First-principles data

single Ru adatom on the Cu_0.75Ir_0.25 top layer of Cu(100)
functional: GGA-PBEsol
remark: not checked against measurements; the adatom is metastable, as it's lower once it enters or rearranges the surface; the added element's arrangement is assumed
E_d (hopping, easiest direction): 1.117 eV
exchange-mechanism migration barrier of the adatom at the surface: 0.504 eV